First-principles data

With r2SCAN+SOC, we obtain for Hf6VSb2 (hafnium vanadium antimonide) [P31m] an electronic density of states near the Fermi level (within about 0.4 eV) of 0.729 states/eV per atom.

Calculations on Pb4O2SBr2 [C2/m] with vdW-DF-cx yield a harmonic average of the effective mass of holes over crystal directions of 1.335 m_e.

With MGGAC, we obtain for the (010) surface of VHf3NbC5 [Imm2] (9.0 Å film) a workfunction of 3.80 eV.

With PBEsol+DMFT, we obtain for Ti5O2 (titanium oxide) [C2/c] a largest lasting magnetic moment of any d shell in the paramagnetic regime of 0.124 μ_B, a maximum instantaneous local moment of a d shell of 1.622 μ_B and a mass enhancement m*/m of 1.235.

Calculations on O-site P (PO) (site 1 of 3) in BaGaTaO5 (barium gallium tantalum oxide) [C2/c] (1 in every 20 substituted) with DFT-r2SCAN yield a calculated widest gap in the density of states around EF of 1.460 eV and a calculated E_LUMO − E_HOMO of 1.460 eV.

With DFT-PBEsol, we obtain for intermetallic MoRuAl4 [Cmmm] a cell parameter a of 4.507 angstrom, a lattice constant b of 8.482 angstrom, a c-axis lattice parameter of 4.522 angstrom, a ρ_calc of 5.858 g/cm³, a mean nearest-neighbour (NN) spacing of 2.624 angstrom and a shortest nearest-neighbor distance of 2.620 angstrom.

With vdW-DF3-opt1, we obtain for intermetallic SrGaBi (100) [Pnma] (12.5 Å thick film) an electronic density of states near the Fermi level (within about 0.2 eV) of 0.354 states/eV per atom.

With HSE06+D3, we obtain for a two-dimensional crystal of Hf3S4SeTe [Cm] (1L nanosheet) a calculated minimum direct band gap of 0.969 eV.

With r2SCAN+rVV10, we obtain for intermetallic SrNi4In2 (101) [I4/mcm] (13.8 Å thick film) an electronic density of states near the Fermi level (within about 0.2 eV) of 0.830 states/eV per atom.

Calculations on vanadium-site Mo (Mo_V) in intermetallic Nb2VRh [P42/mmc] (1 in every 8 substituted) with vdW-DF2 yield an electronic density of states near the Fermi level (within about 0.4 eV) of 1.112 states/eV per atom.

With DFT-r2SCAN, we obtain for Ge substituting for N in Na5MoNO4 [Cmcm] (1 in 4) a cell spin magnetic moment of 1 μ_B and a highest spin magnetic moment among all atomic sites of 0.260 μ_B.

Calculations on Pd substituting for Ir (site 1 of 2) in BaIr [P63/mmc] (1 in 16) with PET-OMAD-S (machine-learned potential) yield a substitution energy E_sub of -0.31 eV.